Simulation summary

HfZrTi2O8 (space group P422)
functional: PBEsol
calculated bandgap energy: 2.97 eV

MgAl2SiO6 (space group R3)
functional: r²SCANh
calculated bandgap energy: 7.93 eV

Sn4SSe6Te (space group P3m1), +1.5% [11-20] uniaxial strain
functional: HISS
calculated bandgap energy: 0.00 eV

CsAuC2 (space group P42/mmc)
functional: HSE06
calculated bandgap energy: 2.98 eV

NbPd2 (space group Immm), +3% uniaxial strain along [100]
functional: r2SCAN
calculated bandgap energy: 0.00 eV

WCrNi6 (space group Pmm2), -2% [010] uniaxial strain
functional: PBEsol+DMFT
calculated bandgap energy: 0.00 eV

Ge2CdBr6 (space group P-31m)
functional: HSE06
calculated bandgap energy: 3.33 eV

Co3RuNi4Si4 (space group P-1), biaxially strained by +2% in the (100) plane, cell otherwise fixed
functional: PBEsol
calculated bandgap energy: 0.00 eV

TiV15 (space group Pm-3m), lattice fixed to that of TiNb15
functional: PBEsol
remark: doubtful
calculated bandgap energy: 0.00 eV

VTe2 (space group R3m), under 1 GPa
functional: HSE06+D3(BJ)
calculated bandgap energy: 0.00 eV

ordered Si0.5Sn0.5 (space group P-4m2)
functional: r2SCAN
calculated bandgap energy: 0.00 eV

NiCu2Al4 (space group Cmmm), lattice fixed to that of IrCu2Al4
functional: PBEsol
calculated bandgap energy: 0.00 eV